Simulation summary

r2SCAN gives V3Ru7 in Immm a hyperbolic bandwidth of 0.00 eV and a mean imaginary part of the interband dielectric function from 800 to 2500 nm of 77.
r2SCAN gives PtNi4Sc5 in #123 a hyperbolic bandwidth of 0.00 eV and a mean imaginary part of the interband dielectric function from 800 to 2500 nm of 12.